| Compound | Space group | Case | Functional | Result |
|---|---|---|---|---|
| tetragonal Al4Sr | I4/mmm, #139 | lattice fixed to that of SrGa4 | MACE-MPA-0 (machine-learned potential) | wavenumber of the lowest-lying optical phonon at the Brillouin zone centre (negative if imaginary) 53.46 1/cm |
| trigonal Ga2Al2La | P-3m1, #164 | - | PET-OMat-S (machine-learned potential) | formation energy per atom -0.31 eV atom⁻¹ |